Simulation summary

tetragonal LaAuZn3 (I4mm, No. 107) (in the unit cell of SrAuZn3) was studied in DFT-HSE06, where its calculated band gap equals 0.0 eV.